Calculated properties

Se2S (C2, monoclinic) by PET-OMat-S+D3(BJ) (machine-learned potential) -> bulk modulus 21 GPa
CsTlF3 (Fm-3m, cubic) by HSE06@PBE -> calculated VBM–CBM gap 2.86 eV
ordered Hg0.5Zn0.5Se0.5Te0.5 (R3m, rhombohedral) by HSE06 -> calculated largest eigenvalue gap in the neighborhood of the Fermi level 0.738 eV, calculated E_gap (HOMO-LUMO) 0.738 eV
ilmenite-type zinc metatitanate(11-20) (R-3, rhombohedral), 10.1 Å film by PBEsol -> E_surf 1.23 J m-2